Crystal  System  Method  Remark  Adsorption energy (negative if bound) [eV]
HfCl4 on the (101) face of low-cristobalite SiO2 bearing 4.9 single silanol groups per nm²  coverage 0.61 per nm², intact  rev-vdW-DF2//r2SCAN+rVV10  the same calculation in r2SCAN+rVV10 missed its lab check  -0.86